Within r²SCAN, Sr2P2S6 (space group P21/c) is found to have a hole mass (at 8° from a) of 1.4 m_e, a hole mass (at 8° from the normal to the ab plane) of 3.0 m_e and a hole mass (along b) of 4.0 m_e.
ScSI (space group Pmmn) was studied in r²SCAN+rVV10, where its electron mass (along b) equals 0.97 m_e, its electron mass (along a) equals 3.7 m_e and its electron mass (along c) equals 4.9 m_e.